Calculated properties

| Compound | Symmetry | System | Method | Remark | Result |
|---|---|---|---|---|---|
| monoclinic CuSr2 | C2/m, no. 12 | - | r²SCAN+rVV10 | - | μ_0M_s 0.015 T; degree of spin polarisation at the Fermi energy 1 % |
| rhombohedral CdMgO2 | R3m, no. 160 | Li replacing Cd (Li_Cd) | r²SCAN with HSE06 band edges | further charges may be stable | charge-state transition level (−/0) referenced to the VBM 0.98 eV; charge-state transition level (−/0) under the CBM 1.19 eV |